Calculated properties

FeNbO4 [I41md]; r²SCAN+U; enthalpy of formation: -2.44 eV/atom